Task: estimate the LAK result for Pt₂Ge in P6₃/mmc (same cell size and shape as Co₂Ge).
Answer: average DOS within approximately ±0.2 eV of the Fermi level 0.324 states/eV per atom

Q: What does DFT (LDA) give for YZrS₂ in R3̄m (P = 12 GPa)?
A: The average DOS within approximately ±0.2 eV of the Fermi level is 0.422 states/eV per atom and the ⟨v_F⟩ is 8.097 10⁵ m/s.

Q: What does RPBE give for ordered MnSb₀.₅As₀.₅ in P6̄m2?
A: The average DOS within approximately ±0.2 eV of the Fermi level is 0.602 states/eV per atom, the ⟨v_F⟩ is 4.149 10⁵ m/s, the near-E_F spin polarization is -1.84 % and the largest atomic spin magnetic moment is 3.326 Bohr magnetons.

Q: What does PW91 give for Pt₂NiCuAl₅ in P3m1 (P = 4.5 GPa)?
A: The average DOS within approximately ±0.2 eV of the Fermi level is 0.476 states/eV per atom.

Task: estimate the DFT-r2SCAN result for CaMgHfGe2 in Cmmm (-1% biaxial strain in the (001) plane).
Answer: average DOS within approximately ±0.2 eV of the Fermi level 0.222 states/eV per atom

Q: What does DFT-r2SCAN give for potassium tetrabromopalladate (K₂PdBr₄) in I4/mmm (remark: doubtful)?
A: The average DOS within approximately ±0.2 eV of the Fermi level is 0.190 states/eV per atom.

Task: estimate the DFT-PBEsol result for Ga₂InBi₃ in P3̄m1.
Answer: average DOS within approximately ±0.2 eV of the Fermi level 0.500 states/eV per atom

Q: What does DFT-PBEsol give for MnP-type platinum monosilicide (biaxial ε_∥ = -2%, (001) plane)?
A: The average DOS within approximately ±0.2 eV of the Fermi level is 0.246 states/eV per atom, the strain energy is 11.21 meV/atom and the ⟨σ_∥⟩ (tension positive) is -6.000 GPa.

Task: estimate the PW91 result for WMo2 in Fmmm (+1.5% biaxial strain in the (001) plane, other dimensions held).
Answer: average DOS within approximately ±0.2 eV of the Fermi level 0.570 states/eV per atom and ⟨v_F⟩ 7.274 10⁵ m/s

Q: What does MS2 give for TiCoNi₂Al₂ in Amm2 (P = 12 GPa)?
A: The average DOS within approximately ±0.2 eV of the Fermi level is 0.580 states/eV per atom.

Task: estimate the r2SCAN+SOC result for ThCu2Sn2 in P4/nmm (+2% biaxial strain in the (001) plane, other dimensions held) (remark: doubtful).
Answer: average DOS within approximately ±0.2 eV of the Fermi level 0.301 states/eV per atom

Q: What does optB88-vdW give for WNbSi₂ in Immm?
A: The average DOS within approximately ±0.2 eV of the Fermi level is 0.557 states/eV per atom and the ⟨v_F⟩ is 6.812 10⁵ m/s.